DFT results

The (001) face of Rh2WO6 (space group #136) (9.0 Å thick film) was studied in HSE06 (remark: doubtful: this k-mesh is coarse for a metal), where its E_vac − E_VBM equals 4.5 eV.

The (110) face of Ga3As2Sb (space group #36) (8.1 Å thick film) was studied in r²SCAN, where its E_vac − E_VBM equals 5.2 eV.

The (001) face of Cs2Po5 (space group #12) (10.6 Å thick film) was studied in GGA-PBEsol, where its E_vac − E_VBM equals 3.2 eV.

Within r²SCAN+D3(BJ), a freestanding sheet of HfPtSe3Te (space group #8) (number of layers: 1) (remark: doubtful) is found to have an E_vac − E_VBM of 4.7 eV.

The (10-10) face of ordered PbS0.5Se0.25Te0.25 (space group #166) (3.7 Å thick film) was studied in r²SCAN, where its E_vac − E_VBM equals 4.6 eV.

Within optB88-vdW, the (100) face of AgInSe2 (space group #33) (11.0 Å thick film) is found to have an E_vac − E_VBM of 5.7 eV.

Within r²SCAN+D3(BJ), the (110) face of AgAt (space group #216) (7.0 Å thick film) is found to have an E_vac − E_VBM of 5.5 eV.

The (100) face of Cs2CaClI3 (space group #71) (10.7 Å thick film) was studied in HSE06, where its E_vac − E_VBM equals 6.1 eV.

The (10-10) surface of hexagonal CsVCl3 (space group P63/mmc) (12.4 Å film) was studied in r²SCAN (remark: not the ground state), where its E_vac − E_VBM equals 3.0 eV.

Within r²SCAN+D4, the (0001) surface of trigonal Na3InCl6 (space group P-31c) (18.5 Å film) is found to have an E_vac − E_VBM of 8.7 eV.

The (11-20) face of ordered Hg0.5Mg0.5Te (space group #160) (9.2 Å thick film) was studied in WC, where its E_vac − E_VBM equals 5.4 eV.

Within LDA, the (100) face of ordered Ga0.2Al0.8N (space group #82) (7.0 Å thick film) is found to have an E_vac − E_VBM of 5.9 eV.

Within rVV10, a freestanding sheet of Sb6S3Se2Te4 (space group #8) (2L) (remark: doubtful) is found to have an E_vac − E_VBM of 5.1 eV.

The (001) surface of AgPbAsS3 (space group P21/c) (10.9 Å film) was studied in HSE06, where its E_vac − E_VBM equals 6.0 eV.

The (11-20) face of ordered PbS0.5Te0.5 (space group #160) (6.4 Å thick film) was studied in r²SCAN, where its E_vac − E_VBM equals 4.8 eV.

The (010) surface of Cu2CdGeS3Se (space group Cm) (7.8 Å film) was studied in r²SCAN+rVV10, where its E_vac − E_VBM equals 5.8 eV.

The (10-11) surface of KSnF3 (space group R-3) (21.4 Å film) was studied in mBEEF, where its E_vac − E_VBM equals 5.5 eV.

A sheet of MgTeMoO6 (space group P21212) (2 layers) was studied in HISS+SOC, where its E_vac − E_VBM equals 9.3 eV.

The (110) surface of HfMoO4 (space group I41/amd) (5.3 Å film) was studied in GGA-PBEsol, where its E_vac − E_VBM equals 3.9 eV.

The (100) face of BaCuPS4 (space group #82) (10.1 Å thick film) was studied in GGA-PBEsol, where its E_vac − E_VBM equals 5.0 eV.

Within GGA-PBEsol, the (010) surface of Cu2HgGeS3Te (space group Cm) (7.9 Å film) is found to have an E_vac − E_VBM of 5.4 eV.

Within HSE06, the (010) face of CuCdAlS3 (space group #8) (5.7 Å thick film) is found to have an E_vac − E_VBM of 6.0 eV.

Within rev-vdW-DF2, a freestanding sheet of ordered SnS1.5Te0.5 (space group #12) (number of layers: 1) is found to have an E_vac − E_VBM of 6.2 eV.

Within r²SCAN+D3(BJ)-ATM, the (10-10) surface of CaLa2ZrO6 (space group R-3) (6.9 Å film) is found to have an E_vac − E_VBM of 5.3 eV.

Within GGA-PBEsol, the (010) face of ordered In0.4Ga0.6As0.4Sb0.6 (space group #44) (8.6 Å thick film) is found to have an E_vac − E_VBM of 4.5 eV.

Within r²SCAN, the (010) face of ordered GaP0.5As0.5 (space group #11) (13.7 Å thick film) is found to have an E_vac − E_VBM of 5.1 eV.

The (110) face of CsO (space group #64) (8.0 Å thick film) was studied in HSE12s, where its E_vac − E_VBM equals 2.8 eV.

Within HSE06, the (100) face of Na2CN2 (space group #12) (14.2 Å thick film) is found to have an E_vac − E_VBM of 4.8 eV.

The (110) face of CrTi2Te4 (space group #12) (3.6 Å thick film) was studied in r²SCAN, where its E_vac − E_VBM equals 5.0 eV.

The (010) face of Sr2SnO2S2 (space group #12) (3.8 Å thick film) was studied in GGA-PBEsol, where its E_vac − E_VBM equals 6.4 eV.

Within HISS, the (100) face of ordered In0.2Ga0.8As0.4Sb0.6 (space group #119) (6.4 Å thick film) is found to have an E_vac − E_VBM of 5.0 eV.

Within LDA, the (010) face of Ba2BiNbO6 (space group #12) (9.0 Å thick film) is found to have an E_vac − E_VBM of 4.3 eV.